Simulation summary

formula, space group, case, functional, remark, result
MnCo2PtNi4, P-4m2, -, GGA-PBEsol, -, lattice constant a 3.554 Å; unit-cell parameter c 7.101 Å; density 11.16 g/cm^3; average distance from each atom to its closest neighbor 2.484 Å; mean interatomic distance between platinum and its 12 nearest neighbouring atoms 2.535 Å
Cd6SSeTe4, P3m1, "P substituting for Te (site 3 of 4), 1 in 12", r²SCAN, -, lattice constant a 4.461 Å; unit-cell parameter c 22.09 Å; average bond length at the dopant site (4 nearest neighbors) 2.492 Å; ΔV_atom/V_atom -2.111 %
cubic Mg-Nb-Ir-Ni compound MgNbIrNi, F-43m, "Ag-for-Ir substitution, 1 of 8 replaced", r²SCAN, -, lattice constant a 6.210 Å; average bond length at the dopant site (8 nearest neighbors) 2.732 Å; ΔV_atom/V_atom 1.012 %
tetragonal CrPd5Te (chromium palladium telluride), P4/mmm, "I-for-Te substitution, 1 of 4 replaced", r²SCAN, not the ground state, lattice constant a 3.982 Å; unit-cell parameter c 7.497 Å; average bond length at the dopant site (8 nearest neighbors) 2.730 Å; ΔV_atom/V_atom 0.863 %
LaInO3, P63/mmc, "Sr substituting for La, 1 in 6", r²SCAN, -, lattice constant a 3.835 Å; unit-cell parameter c 12.38 Å; average bond length at the dopant site (6 nearest neighbors) 2.507 Å; ΔV_atom/V_atom 0.395 %
MgCd7Te8, Cm, -, r²SCAN, -, lattice constant a 8.020 Å; b-axis length 4.631 Å; unit-cell parameter c 30.33 Å
IrAg2Zn8, Immm, "Pt substituting for Ag, 1 in 8", r²SCAN, -, lattice constant a 4.197 Å; b-axis length 6.775 Å; unit-cell parameter c 11.46 Å; average bond length at the dopant site (10 nearest neighbors) 2.624 Å; ΔV_atom/V_atom -0.346 %
monoclinic Ir-Co-Ag compound Ir3Co4Ag, P2/m, "Mn-for-Co substitution (site 1 of 3), 1 of 16 replaced", GGA-PBEsol, -, lattice constant a 4.517 Å; b-axis length 5.305 Å; unit-cell parameter c 4.522 Å; average bond length at the dopant site (12 nearest neighbors) 2.650 Å; ΔV_atom/V_atom 0.324 %
ZrTiTa2Si8, Amm2, -, r²SCAN, -, lattice constant a 7.191 Å; b-axis length 3.580 Å; unit-cell parameter c 14.11 Å
cinnabar-type mercury(II) telluride, -, "Al-for-Hg substitution, 1 of 12 replaced", r²SCAN, -, lattice constant a 4.573 Å; unit-cell parameter c 10.54 Å; average bond length at the dopant site (2 nearest neighbors) 2.624 Å; ΔV_atom/V_atom -1.307 %
trigonal ZrPtS3Te, P3m1, "As-for-S substitution (site 3 of 3), 3.7% As doping", r²SCAN+rVV10, -, lattice constant a 3.726 Å; unit-cell parameter c 11.46 Å; average bond length at the dopant site (3 nearest neighbors) 2.502 Å; ΔV_atom/V_atom -0.116 %
triclinic AgBSe2, P-1, -, HSE06+D3, -, lattice constant a 4.521 Å; b-axis length 7.062 Å; unit-cell parameter c 7.097 Å; density 4.585 g/cm^3; average distance from each atom to its closest neighbor 2.076 Å; average layer spacing d_avg 6.053 Å